Simulation summary

CaPtAuAl2 (P4/nmm) by DFT-PBEsol => lowest ω_opt(Γ) (< 0 if imaginary) 46.80 cm⁻¹
Nb₃Si₂ (P4/mbm, #127), platinum dopant on a silicon site, substitution level 1/12 by r²SCAN+rVV10 => DOS within ~0.4 eV of EF 0.465 states/eV per atom
Mn₂MoWPt₂Ni₂ (Fmmm, #69) by DFT-PBEsol (remark: doubtful) => total magnetic moment per atom 0.26 Bohr magnetons per atom
ThP₂S₆ (P4₂/m, #84) by HISS => calculated band gap Eg 3.90 eV
CaLaPd₅P₂ (P4/mmm, #123), zirconium dopant on a lanthanum site, substitution level 1/4 by r²SCAN+SOC (remark: doubtful: it includes the strain energy of another functional's geometry) => energy of substitution 1.91 eV
MoNi₂ (I4/mmm, #139), (001) slab, film thickness 10.7 Å by DFT-r2SCAN => mean nearest-neighbour distance 2.532 angstrom, film thickness measured between the outermost atomic centers 8.982 angstrom, shortest interatomic distance 2.473 angstrom
YSc₂AlC (P4/mmm, #123) by SOGGA (remark: doubtful: the average over energy may be far from the value at the Fermi level itself, and can even change the other way) => DOS within ~0.4 eV of EF 0.449 states/eV per atom
GaSe, sheet by DFT-r2SCAN => lattice parameter along the a axis 3.769 angstrom, thickness between the outermost atoms 4.753 angstrom